formula & symmetry & system & theory & remark & result \\
\hline
amorphous Ta$_{2}$O$_{5}$ with 4.7 OH/nm² & - & reaction [C2H5O]* + MoCl5 → Cl* + [C2H5O]MoCl4 at a full inhibitor layer of ethanol (bound by EtOH + OH* → C2H5O* + H2O; 4.7 per nm²), less one molecule per cell,, 1.27 nm² supercell, gas pressure 10 Pa & transition-state theory on HSE06-D3(BJ)//r2SCAN+rVV10 & not checked against measurements; from a constrained structure, not a true saddle; in the adsorbed product the ligand only bridges to the surface; one patch of a glass that a learned potential made; the slab has a lower form; the top may be a constrained point on the way into the layer; with estimated vibrations & log10 of the reverse rate constant in s⁻¹ (400 °C) 6.0 \\
A-type La$_{2}$O$_{3}$ & - & manganese incorporated on the lanthanum sublattice, M$_{tot}$ = 3 μ_B at q = +1, M$_{tot}$ = 4 μ_B at q = 0, metastable state at q = 0 & HISS & one charge is never the lowest (negative U); such values missed their lab check & vertical emission energy if radiative (electron capture at charge +1) 2.29 eV; vertical photoionization energy (electron release from charge 0) 5.62 eV \\
AlN & P6$_{3}$mc & cleavage fracture on a (10$\bar{1}$0) plane decorated with In_Al substitutional defects, B4 structure, planar density of indium atoms 1.62/nm², equivalent to 1 in 4 primitive cells of the plane, zero net cell charge, atomic layers 1.79 Å apart at the cleavage plane, each half ending in Al and N & r2SCAN & not checked against measurements & change in the rigid work of separation per In atom (from the pure crystal's) -0.93 eV; peak traction (in rigid separation) 43.2 GPa; relative change in the peak traction (from the pure crystal's) -3.1 % \\
N$_{2}$H$_{4}$* → 2 NH$_{2}$* step on Ir(111) bearing an adlayer of 3.9 NH/nm² & - & lateral cell area: 1.03 nm² & RPBE//rev-vdW-DF2 & not checked against measurements; the layer has a lower arrangement that the search missed; the search may have missed a lower arrangement of the layer & reaction energy (each species adsorbed separately) -0.57 eV \\
rock-salt TiN & Fm-3m & O migration by the vacancy mechanism, path: the lowest for long-range travel, on N's site, paired with a vacancy of N & PBEsol & a rival form or path lies close; not checked against measurements & migration volume (positive if pressure raises the barrier) 5.9 Å³; slope of the migration barrier with tensile biaxial strain in the (001) plane (minimum over orientations) -244 meV/%; slope of the migration barrier with tensile biaxial strain in the (001) plane (maximum over orientations) -131 meV/%; slope of the migration barrier with tensile strain under uniaxial stress along [100] (minimum over orientations) -113 meV/%; slope of the migration barrier with tensile strain under uniaxial stress along [100] (maximum over orientations) -19 meV/% \\
neutral Be atom interacting with a neutral Ni atom in vacuum & - & μ < 0 if Ni is δ−, lowest-energy electronic solution found & scalar-relativistic r2SCAN & - & dipole moment (0.1 Å apart) -0.36 D; dipole moment (0.125 Å apart) -0.30 D; dipole moment (0.15 Å apart) -0.23 D; dipole moment (0.2 Å apart) -0.19 D; dipole moment (0.25 Å apart) -0.33 D; dipole moment (0.3 Å apart) -0.56 D \\
gas-phase reaction Ru(cod)(CO)3 → Ru(cod)(CO)2 + CO & - & cod: 1,5-cyclooctadiene & a collision-limit estimate on ωB97M(2)//PBE0-D3(BJ) & not checked against measurements & log10 of an upper bound on the high-pressure rate constant in s⁻¹ (200 °C) 2.0; log10 of an upper bound on the high-pressure rate constant in s⁻¹ (300 °C) 4.8; log10 of an upper bound on the high-pressure rate constant in s⁻¹ (400 °C) 6.7 \\
substrate-free brookite-type TiO$_{2}$ film ((100) orientation, 6 cation layers) & - & indices for (a, b, c) = (9.2, 5.4, 5.1) Å, 1 HCl(ads) per 28 Å² on each side & r2SCAN+rVV10 & not checked against measurements; sensitive to the arrangement of H; the k-mesh can miss a band edge & electron affinity (from the bulk band edge, mean of both faces) 5.76 eV \\
MoCl$_{5}$_ads + SiH$_{3}$_ads → MoCl$_{4}$_ads + SiH$_{3}$Cl_ads over Mo(110) & - & - & RPBE//rev-vdW-DF2 & only an estimate, as no saddle converged; further bonds break past the saddle & activation barrier from the separately adsorbed reactants 0.63 eV \\
the gas-phase dissociative ionization e⁻ + RhMeCl2 → RhMeCl + Cl⁺ + 2 e⁻ & - & - & CCSD(T)//ωB97X-D3(BJ) & not checked against measurements; a ground state's spin is unsure & thermochemical threshold energy at 0 K 15.92 eV \\
three-layer MoS$_{2}$/MoS$_{2}$/WS$_{2}$ van der Waals heterostructure in the AbA CaC AcA configuration (listed from the bottom up) & - & stacking order: bottom → top, anions: uppercase, in-plane lattices: strained to match & r2SCAN+rVV10 & not checked against measurements & lattice constant 3.172 Å; biaxial strain of the MoS2 layer 0.02 %; biaxial strain of the WS2 layer -0.04 %; interlayer binding energy (per interface) 22.12 meV/Å²; electrostatic potential step (vacuum above minus below) 86.9 mV; out-of-plane 2D polarization (positive upward) 0.769 pC/m \\
amorphous Ga-Zn oxide (Ga:Zn = 2:1) & - & O atom (bonded to 2 Ga and 2 Zn; 2.65 Å from the defect) at interstitial H (charge -1; as H on metal; nearest metals Zn at 1.7 Å, Zn at 1.8 Å, Zn at 1.9 Å, Ga at 3.1 Å and Ga at 3.5 Å) & HSE06 on r2SCAN geometries & such values missed their lab check; a learned potential made the glass; usually not the lowest form at this charge; includes a lasting rearrangement of the glass & quadrupole coupling C_Q of ¹⁷O -3.76 MHz \\
IrSi(011) surface step from IrCl(CO)$_{3}$* + SiI$_{3}$* to Ir(CO)$_{3}$* + SiClI$_{3}$* (terminating layer Si, crystal axes b < a < c) & - & - & harmonic transition-state theory on r2SCAN+rVV10//rev-vdW-DF2 & the same calculation in rev-vdW-DF2 missed its lab check on barriers; further bonds break past the saddle & log10 of the forward rate constant in s⁻¹ (200 °C, per site at unit coverages) -2.2; log10 of the forward rate constant in s⁻¹ (300 °C, per site at unit coverages) 0.3; log10 of the forward rate constant in s⁻¹ (400 °C, per site at unit coverages) 2.2; log10 of the backward rate constant in s⁻¹ (300 °C, per site at unit coverages) 10.7 \\
β-Ga$_{2}$O$_{3}$(010) without adsorbates & - & reaction SiMe3(NMe2) → SiMe3* + NMe2* (dissociative adsorption), lateral cell area of 1.37 nm² & r2SCAN+rVV10 & not checked against measurements & adsorption energy before reaction (negative if bound) -2.08 eV; reaction energy (from the separated reactants to the product) -3.49 eV \\
flat, adsorbate-free fcc Rh(111) surface & - & 1×1 lateral periodicity & r2SCAN & - & relaxation of the top interlayer spacing (negative if it contracts) -2.0 % \\
amorphous HfO$_{2}$ with 6.7 OH/nm² & - & reaction HfCl4 → HfCl3* + Cl* at a full inhibitor layer of aniline (bound by aniline + OH* → C6H6N* + H2O; 4.2 per nm²), 1.19 nm² supercell, gas pressure 10 Pa & transition-state theory on rev-vdW-DF2//r2SCAN+rVV10 & not checked against measurements; an unconfirmed saddle; one patch of a glass that a learned potential made; other bonds change too; with estimated vibrations & log10 of the rate constant of the reaction from the adsorbed state in s⁻¹ (250 °C) -7.4 \\
amorphous SiO$_{2}$ with 4.1 OH/nm² & - & reaction [C2F3O2]* + HfCl4 → Cl* + [C2F3O2]HfCl3 at a full inhibitor layer of CF3COOH (bound by CF3COOH + OH* → C2O2F3* + H2O; 3.4 per nm²), slab cell with a surface area of 1.45 nm² & optB88-vdW//r2SCAN+rVV10 & not checked against measurements; one patch of a glass that a learned potential made; the slab has a lower form & reaction energy (from the separated reactants to the adsorbed products) -0.51 eV; reaction energy (from the separated reactants to the separated products) 0.39 eV \\
amorphous Al$_{2}$O$_{3}$ with 7.2 OH/nm² & - & reaction [CH3O3S]* + Mo(CO)6 → [CH3O3S]Mo(CO)5* + CO at a full inhibitor layer of methanesulfonic acid (bound by MeSO3H + OH* → CH3SO3* + H2O; 3.6 per nm²), less one molecule per cell,, slab cell with a surface area of 1.11 nm² & r2SCAN+rVV10 & one patch of a glass that a learned potential made; the slab has a lower form & Bader charge of the reacting O atom at the transition state -1.41 e; Bader charge of the reacting Mo atom at the transition state 1.46 e; Bader charge of the reacting C atom at the transition state 1.17 e \\
the aqueous cleavage of the Si-Si bond of Si(OH)3-SiH3 (a cluster model of silicon) by HF & - & no further explicit waters, etchant at 1 mol/L, direct path with no adduct & ωB97M-V/C-PCM//B3LYP-D4 & this method missed its lab check & Gibbs energy barrier at 25 °C (largest rise from the reactants or any minimum reached first) 164.5 kJ/mol; log10 of the Eyring rate per bond in s⁻¹ (25 °C, 1 mol/L of etchant) -16.0 \\
excess Na atom dissolved in P-doped SiO2 glass with P:Si of 1:8 & - & total charge +1, sample mean over the set of cells & r2SCAN & the glass is a bond-switching model & Bader charge of Na (at the transition state of migration) 0.93 e; net spin moment (at the transition state of migration) 0 μB; distance from Na to its nearest atom (at the transition state of migration) 2.35 Å; strain energy of the glass (at the transition state of migration) 0.37 eV \\
amorphous-Al$_{2}$O$_{3}$/β-Ga$_{2}$O$_{3}$($\bar{2}$01) stack & - & O atom (bonded to 3 Al at 1.74 to 1.90 Å; 2.6 Å from the defect's centre; 4.7 Å into the amorphous Al2O3 from the interface) at an O vacancy (charge +2; 5.4 Å into the amorphous Al2O3 from the interface) in a stack & HSE06 & one small model of the interface; the glass has partly ordered; includes a wider rearrangement of the stack; atoms move off their sites & intrinsic-atomic-orbital (IAO) charge of O (ground state) -0.91 e \\
Dy2O3 & Ia-3 & C on O's site & G0W0 from r2SCAN + r2SCAN relaxation energies & an unsure finite-size correction; a charge may not be stable; the host's gap may be too narrow; not converged with the cell's size; not checked against measurements; 4f levels left out & transition level above valence band (+4/+3) 2.72 eV \\
CH$_{2}$NH$_{2}$(a) → CHNH$_{2}$(a) + H(a) on the Si-terminated (112) face of the tetragonal polymorph of MoSi$_{2}$ & - & - & r2SCAN+rVV10//rev-vdW-DF2 & the same calculation in rev-vdW-DF2 missed its lab check & activation barrier from the adsorbed reactant 1.51 eV \\
the gas-phase reaction NH2F → NHF + H & - & - & PBE0-D3(BJ) & - & N-H distance to the leaving ligand in the reactant 1.019 Å; total Wiberg-Mayer bond order to the leaving ligand 0.88; relaxed force constant of the bond that breaks 668 N/m; Bader charge on the leaving ligand in the reactant 0.38 e; electronic dissociation energy to unrelaxed fragments 399 kJ/mol \\
FeB-type YPt & Pnma & r2SCAN-relaxed structure, b < c < a & PBEsol + Boltzmann transport with a constant relaxation time & the same calculation in r2SCAN missed its lab check on Hall coefficients for a constant mean free path; a component's sign depends on the scattering that is assumed & ordinary weak-field Hall coefficient at 295 K (negative if electron-like) (field along a) 1.54 ×10⁻¹⁰ m³/C; ordinary weak-field Hall coefficient at 295 K (negative if electron-like) (field along b) -0.053 ×10⁻¹⁰ m³/C; ordinary weak-field Hall coefficient at 295 K (negative if electron-like) (field along c) 1.57 ×10⁻¹⁰ m³/C; ordinary weak-field Hall coefficient at 295 K (negative if electron-like) (averaged over directions) 1.02 ×10⁻¹⁰ m³/C \\
one Ru atom on free-standing monolayer h-BN with a single N vacancy & - & at the transition state for passing through & r2SCAN+rVV10 & - & height above the sheet's mid-plane 0.05 Å; Bader charge of Ru -1.12 e; Hirshfeld moment of Ru 0.74 μB; net spin moment 1 μB; shortest Ru-B distance 1.82 Å; deformation energy of the sheet 4.18 eV \\
pristine Cu(111) & - & reaction pyridine → C5H4N* + H* (by C-H scission), slab cell with a surface area of 0.88 nm² & RPBE//r2SCAN+rVV10 & not checked against measurements & reaction energy (from the separated reactants to the adsorbed products) 0.78 eV \\
non-crystalline In-Ga oxide of metal composition In:Ga = 1:1 & - & Ga atom (neighbours O at 1.82, 1.84, 1.86 and 2.19 Å; nearest metal Ga at 2.90 Å; 2.09 Å from the defect) at an O vacancy (charge +1; the missing O was bonded to 3 Ga; nearest metals Ga at 1.9 Å, Ga at 2.1 Å, Ga at 2.3 Å, Ga at 3.3 Å and In at 3.4 Å) & LAK on r2SCAN geometries & a learned potential made the glass; the structure isn't a minimum in HSE06; it may ionize in a larger cell; this form is never the stable one in HSE06 & net s spin on the atom (in its PAW sphere) 0.014 electrons; net p spin on the atom (in its PAW sphere) 0.016 electrons; net d spin on the atom (in its PAW sphere) 0.005 electrons \\
gas-phase ion-pair formation e⁻ + Ni(CO)2(NCMe) → Ni(CO)(NCMe)⁻ + CO⁺ + e⁻ & - & NCMe: acetonitrile & r2SCAN-D4//ωB97X-D3(BJ) & not checked against measurements; the double hybrid and the other functionals disagree & thermochemical threshold energy at 0 K 14.91 eV \\
CsCl-type RhAl(110) / C11b WSi2(110) junction & - & bottom-to-top order, 11:8 surface-cell match, maximum strain 2.1%, 13° twist between close-packed rows of successive crystals & r2SCAN & this method missed its lab check; an idealized interface & work of adhesion (between the lower RhAl and the upper WSi2) 2.90 J/m² \\
SrTiO$_{3}$ (perovskite) & - & (110) film clamped to the lattice of SrIrO3, space group Cc, pseudocubic axes a ≤ b & r2SCAN+rVV10 & not checked against measurements; its symmetry isn't settled; omits the quantum motion that keeps real SrTiO3 non-polar & mean polar displacement of Ti along a 0.025 Å; mean polar displacement of Ti along b 0.027 Å; mean polar displacement of Ti along c 0.088 Å \\
monoclinic ZrO2 & P21/c & interstitial H next to interstitial O, charge +1, at a 3-fold site of O, C1 symmetry, local vibrational mode: the 2nd highest of 3, shared by the defect's O and H & r2SCAN & its lab check passed, but had no case like this & harmonic wavenumber 901 cm-1; harmonic wavenumber (D in place of the defect's H) 900 cm-1; harmonic wavenumber (¹⁸O in place of ¹⁶O at the defect's O) 875 cm-1; harmonic wavenumber (¹⁸O in place of ¹⁶O at an O 1.48 Å from the defect's O) 875 cm-1 \\